compound, method, TS Ir···C distance (bond cleavage) [Å], "rigid-slab imaginary frequency at the first-order saddle point, given as a positive number [cm^-1]", "Q_ads^TS (Bader, net) [e]", change in forward activation energy on including zero-point energy [eV]
"transfer of CO from adsorbed Ir(CO) to the Ir(100) surface, leaving an Ir adatom", rev-vdW-DF2, 2.40, 125, -0.20, -0.02